{"compound": "HfZrAs", "space_group": "P-62m, #189", "method": "r2SCAN meta-GGA", "colour CIELAB (L*)": 84, "colour CIELAB (a*)": -5, "colour CIELAB (b*)": 13, "colour CIELAB (C*)": 14}
{"compound": "Hg2InSe", "space_group": "C2/m, #12", "method": "r2SCAN+rVV10", "field gradient Vzz (In) [×10²¹ V/m²]": -15.2, "field gradient's asymmetry (In)": 0.51, "quadrupole coupling size (In) [MHz]": 284, "highest NQR line (In) [MHz]": 46.3, "field gradient Vzz (Se) [×10²¹ V/m²]": -3.67, "field gradient's asymmetry (Se)": 0.25}
{"compound": "TlBaIO6", "space_group": "P-31c, #163", "method": "r2SCAN meta-GGA", "electron mass (in the ab plane) [m_e]": 0.44, "electron mass (along c) [m_e]": 0.69}
{"compound": "Nb6MnGa2", "space_group": "P-62m, #189", "method": "r2SCAN meta-GGA", "mean interband ε2 from 800 to 2500 nm": 49}